Q: What does PBEsol ΔSCF on r2SCAN+rVV10 geometries give for a Xe atom (no bond to the surface) of reacted XeF2 (split into Xe (with no bond to the surface) and 2 × F (on Mg)) on clean MgO(100) slab (coverage 0.71 per nm²) (remark: not checked against measurements; other products may be lower)?
A: The EB(Xe 3d5/2) − EB(Xe 3d5/2 of Xe bonded to 2 F in gas-phase XeF2) is -4.36 eV.

Q: What does r2SCAN ΔSCF on r2SCAN+rVV10 geometries give for a Xe atom (bonded to Pd of the surface) of reacted XeF2 (split into Xe (on Pd) and 2 × F (on Pd)) on bare Pd(111) (coverage 0.95 per nm²) (remark: not checked against measurements; other products may be lower)?
A: The work-function-corrected Xe 3d5/2 binding energy shift vs. Xe with 2 bonded F neighbours in XeF2 vapour (Φ of the adsorbate-free surface added) is -4.72 eV, the initial-state Xe 3d5/2 binding energy shift (vs. Xe bound to 2 F in gaseous XeF2, work function of the adsorbate-free surface added) is -2.30 eV and the final-state (FS) term of the Xe 3d5/2 CLS (ref. Xe bound to 2 F in XeF2 gas, adsorbate-free surface WF added) is -2.42 eV.

Q: What does PBEsol ΔSCF on r2SCAN+rVV10 geometries give for a Xe atom (no bond to the surface) of reacted XeF2 (split into Xe (with no bond to the surface) and 2 × F (on Ti)) on TiN(111) with a full NH adlayer extending the nitrogen sublattice (coverage 1.08 per nm²) (remark: not checked against measurements; an idealized termination; other products may be lower; the hole is probably overscreened in this small cell)?
A: The work-function-corrected Xe 3d5/2 binding energy shift vs. Xe with 2 bonded F neighbours in XeF2 vapour (Φ of the adsorbate-free surface added) is -5.28 eV.